Within r2SCAN+rVV10, amorphous germanium-arsenic-selenium (28 at.% Ge, 21 at.% As and 51 at.% Se) (remark: a learned potential made the glass; this method failed its lab check; its conductivities tend to be low) is found to have a κAF at 600 K of 0.168 W/mK. a-(Si0.78Ge0.22)O2 was studied in r2SCAN+rVV10 (remark: a learned potential made the glass), where its material density equals 2.555 g cm⁻³, its elastic modulus (E) equals 62.441 GPa, its mean number of nearest neighbours around a cation equals 4.005, its mean nearest-neighbour bond distance equals 1.648 Å and its E_form equals -2.694 eV per atom. a-Al29.8Mg12.8O57.4 was studied in r2SCAN (remark: a learned potential made the glass), where its εs equals 8.506. a-Si26B11.8Al4.2O22N36 was studied in r2SCAN+rVV10 (remark: a learned potential made the glass), where its average BEC of Al equals 2.71 e, its average BEC of B equals 2.10 e, its average BEC of N equals -2.23 e, its average BEC of O equals -1.90 e and its average BEC of Si equals 3.28 e. a-Ge2S3 was studied in r2SCAN+rVV10 (remark: a learned potential made the glass), where its material density equals 3.14 g cm⁻³. a-Si20.1Y13.2Mg3.3O63.4 was studied in r2SCAN+rVV10 (remark: a learned potential made the glass; this method failed its lab check; its conductivities tend to be low), where its κAF at 600 K equals 0.896 W/mK. amorphous Ca3Al2 alloy was studied in r2SCAN (remark: a learned potential made the glass), where its harmonic heat capacity at 500 K equals 0.702 J g⁻¹ K⁻¹ and its harmonic heat capacity at 600 K equals 0.706 J g⁻¹ K⁻¹. Within r2SCAN+rVV10, a-Ta18.7Ga9.2Hf3.8O68.3 (remark: a learned potential made the glass) is found to have a material density of 7.189 g cm⁻³, an elastic modulus (E) of 99.467 GPa, a mean number of nearest neighbours around a cation of 5.450, a mean nearest-neighbour bond distance of 1.968 Å and an E_form of -2.851 eV per atom.